crystal, space group, method, volume per atom [Å³/atom]
TiV8, I4/mmm, PBE, 13.9